Crystal & Space group & Functional & Volume [Å³/atom] \\
\hline
PuIn2 & Fd-3m & DFT (r2SCAN) & 25.5 \\
NiCu3Al3 & R3m & vdW-DF2 & 14.3 \\
orthorhombic Ge$_{5}$Pd$_{2}$SiSr$_{2}$ & Amm2 & MACE-MPA-0 (machine-learned potential) & 20.9 \\
monoclinic Ge$_{4}$PtS$_{2}$Te$_{3}$ & Cm & DFT (PBEsol) & 21.8 \\